First-principles data

## monoclinic ZrO2 (space group P21/c), Cu on Zr's site, charge 0, spin 1/2, about C1 symmetry, nucleus: Zr with 7 O at 2.05 to 2.28 Å, 2.11 Å from the atom with the most spin
r2SCAN on HSE06 geometries results
remark: hardly checked against measurements for such a metal; the isotropic part is numerically unsure by about 3 MHz; the isotropic part lacks core polarization; in a test radical the isotropic part was over 25% off the all-electron value
⁹¹Zr isotropic hyperfine coupling constant: 11.8 MHz

## hafnium zirconium oxide HfZrO4 (space group Pc), hafnium–oxygen divacancy, polar orthorhombic phase, Hf and Zr in alternate (001) planes, charge -1, spin 1/2, on the O site with 2 Hf and 1 Zr at a mean 2.11 Å, about C1 symmetry, nucleus: Zr with 7 O at 2.04 to 2.29 Å, 2.1 Å from the atom with the most spin
DD-PBE0 on HSE06 geometries results
remark: this charge is never the stable one; the isotropic part is numerically unsure by about 3 MHz; the isotropic part lacks core polarization
⁹¹Zr isotropic hyperfine coupling constant: 12.8 MHz